Simulation summary

[HSE12] NbInO3 in No. 160: theoretical band gap = 1.8 eV
[DFT-PBEsol] SnNbHf2 in No. 123 (remark: without LO-TO splitting): highest zone-center phonon = 192 cm⁻¹